{"compound": "Si0.5Ge0.5(100)-(2×1) with one H per dimer atom, after substituting F for 4.9 H per nm²", "system": "removal of one surface atom as GeF4(g), 1.23 nm² surface cell", "method": "rev-vdW-DF2//r²SCAN+rVV10", "remark": "not checked against measurements; a rebuilt layer, which a real surface needn't reach; an upper bound; one random arrangement of the alloy", "removal energy at the easiest site found, with any ligands taken from the surface [eV]": 5.90}
{"compound": "amorphous HfO2 with 6.7 OH per nm², after adsorbing 0.8 HCl per nm²", "system": "removal of one surface atom as H2O(g), 1.20 nm² cell", "method": "rev-vdW-DF2//r²SCAN+rVV10", "remark": "not checked against measurements; a rebuilt layer, which a real surface needn't reach; an upper bound; one patch of a glass that a learned potential made", "removal energy at the easiest site found, with any ligands taken from the surface [eV]": 1.43}
{"compound": "F-containing amorphous Al2O3 (restructured, HF uptake of 3.6 molecules nm⁻²)", "system": "removal of one surface atom as H2O(g), 1.11 nm² surface cell", "method": "r²SCAN+rVV10", "remark": "not checked against measurements; a rebuilt layer, which a real surface needn't reach; an upper bound; one patch of a glass that a learned potential made", "removal energy at the easiest site found, with any ligands taken from the surface [eV]": 1.80}
{"compound": "initially unpassivated, dimerized silicon (100) in the buckled p(2×2) structure, after adsorbing 13.5 hydrogen atoms per nm²", "system": "removal of one surface atom as SiH2(g), 1.18 nm² surface cell", "method": "rev-vdW-DF2//r²SCAN+rVV10", "remark": "not checked against measurements; a rebuilt layer, which a real surface needn't reach; an upper bound", "removal energy at the easiest site found, with any ligands taken from the surface [eV]": 2.62}
{"compound": "Ru(0001)-(2×2)-O (0.25 ML, hcp sites) after adsorption of 7.9 Cl/nm²", "system": "removal of one surface atom as RuOCl4(g), 1.01 nm² surface cell", "method": "RPBE//r²SCAN+rVV10", "remark": "not checked against measurements; an upper bound", "removal energy at the easiest site found, with any ligands taken from the surface [eV]": 3.97}
{"compound": "nickel (110) surface, bare before adsorption, with 17.7 × 10¹⁴ H atoms/cm² adsorbed", "system": "removal of one surface atom as Ni(g), 0.68 nm² surface cell", "method": "rev-vdW-DF2//r²SCAN+rVV10", "remark": "not checked against measurements; an upper bound; its electronic state is in doubt", "removal energy at the easiest site found, with any ligands taken from the surface [eV]": 5.18}
{"compound": "fluorinated wurtzite ZnO(0001) (5.6 bridging F/nm²) after adsorption of 0.9 HF/nm²", "system": "removal of one surface atom as ZnF2(g), 1.08 nm² surface cell", "method": "rev-vdW-DF2//r²SCAN+rVV10", "remark": "not checked against measurements; a rebuilt layer, which a real surface needn't reach; an upper bound; the polar slab has an unscreened field", "removal energy at the easiest site found, with any ligands taken from the surface [eV]": 3.74}
{"compound": "initially bare MgO(100), after replacing 2.8 O per nm² by 2 Cl each", "system": "removal of one surface atom as MgCl2(g), 1.41 nm² cell", "method": "r²SCAN+rVV10", "remark": "not checked against measurements; a rebuilt layer, which a real surface needn't reach; an upper bound", "removal energy at the easiest site found, with any ligands taken from the surface [eV]": 2.57}